Calculated properties

Sn2ReWS8, nanosheet
functional: PBEsol
electronic density of states near the Fermi level (within about 0.4 eV): 0.277 states/eV per atom

InBF4 (Pnma), substitutional selenium impurity at the fluorine site (Se_F) (site 3 of 3), 1 of 16 replaced
functional: PBE
remark: doubtful
total spin moment per cell: 0.500 Bohr magnetons
maximum local spin moment: 0.129 Bohr magnetons

ordered Si2.5Ge0.5C2 (I-4m2), substitutional phosphorus impurity at the carbon site (P_C) (site 1 of 2), 25% P-doped
functional: GFN1-xTB (tight binding)
electronic density of states near the Fermi level (within about 0.4 eV): 0.124 states/eV per atom

ordered Si0.5Ge0.5 (Iba2), substitutional arsenic impurity at the silicon site (As_Si), 25% As-doped
functional: PBE
electronic density of states near the Fermi level (within about 0.4 eV): 0.299 states/eV per atom

zinc-blende GaSb (F-43m)
functional: r2SCAN
longitudinal sound velocity v_l (polycrystalline): 4.277 km s⁻¹
transverse acoustic velocity v_T in polycrystalline form: 2.515 km s⁻¹
Debye temperature from elastic constants: 271.0 K
measured: longitudinal speed of sound 4.3 km/s, transverse speed of sound 2.52 km/s, Debye temperature 265 K

Fe2CoNi (Cmcm), (001) surface, 8.2 Å film
functional: PBE
theoretical E_gap: 0.0 eV

β-Ge3N4, (0001) surface plane, 6.2 Å thick film
functional: LDA
electron affinity: 5.5 eV

CoNiAl2 (P21)
functional: PBEsol
atomic volume: 12 Å³/atom

Ca2NF (R-3m), (11-20) surface plane, 3.5 Å thick film
functional: HSE06@PBE
ionization energy: 3.3 eV

In2AlP2As (P-3m1), neutral arsenic vacancy (V_As), pure-element reservoirs, 24-atom supercell
functional: LDA
defect formation enthalpy ΔH_f: 0.2 eV

PtPdSi2 (P21/m)
functional: PET-OMAD-S (machine-learned potential)
remark: without LO-TO splitting
highest Γ-point phonon frequency: 392 cm-1

ZnGe2SiTe2 (R3m), neutral tellurium antisite on the zinc site (Te_Zn), pure-element reservoirs, 24-atom supercell
functional: PET-OMat-S (machine-learned potential)
remark: doubtful: it includes the strain energy of another functional's geometry
defect formation enthalpy ΔH_f: 1.3 eV

Al2SiO5 (Pnnm)
functional: HSE06@PBE
theoretical maximum gap around the Fermi energy: 6.861 eV
theoretical highest occupied to lowest unoccupied eigenvalue gap: 6.861 eV
measured: band gap 9.2 eV (andalusite, 300 K, normal-incidence specular reflectance)

BiSbTeSe2, nanosheet
functional: PBEsol
E_mix (reference: BiSbTe3 and BiSbSe3 sheets of the same type): 15.42 meV per atom

SrF2 (I4/mmm), substitutional lanthanum impurity at the strontium site (La_Sr), biaxial ε_∥ = -2.25% on (001), doping level 1/8
functional: PBEsol
a-axis length: 3.987 angstrom
lattice constant c: 5.933 angstrom
⟨d_NN⟩ (dopant site, 8-fold coordination): 2.457 angstrom
volume change per atom: 1.416 %

AlIn3Ga2Se6, sheet
functional: PET-OMat-S+D3(BJ) (machine-learned potential)
remark: doubtful: the cell and its end members may not have kept one structure
E_mix (reference: AlGa5Se6 and AlIn5Se6 sheets of the same type): 3.83 meV per atom